Computed values

O vacancy close to an interface in the HfO$_2$:La/SiO$_2$/Si(001) stack, 1.8 Å into the amorphous HfO2 from interface 2, the first interface of SiO2 with HfO2, total charge 0, reaction: among the atoms of the O vacancy + H2, a step that breaks La-H, Hf-H and Hf-H and forms La-H, Hf-H and Hf-H
functional: r²SCAN+rVV10
remark: one path at one site in one model; not checked against measurements
IS energy referenced to the separated reactants, neutral site and gas-phase H$_2$: -1.55 eV
final-state energy relative to the isolated neutral site and gas-phase H$_2$: -1.55 eV

regular Ga-O bond in the near-interface region of HfO$_2$ on the (0001) surface of GaN, 0.0 Å into the GaN from interface 1, the Ga face, (0001), of GaN against HfO2, total charge 0, reaction: among the atoms of Ga-O + H2, a step that breaks O-Hf, O-Hf, Hf-O, Hf-O, Hf-H, Hf-O, O-Hf and H-H and forms O-H, O-Hf, Hf-O, O-Hf, Hf-O, Hf-O, Hf-H and Hf-O
functional: DFT-HSE06
remark: one path at one site in one model; may include a change elsewhere in the stack; not checked against measurements
IS energy referenced to the separated reactants, neutral site and gas-phase H$_2$: 1.06 eV
final-state energy relative to the isolated neutral site and gas-phase H$_2$: 0.84 eV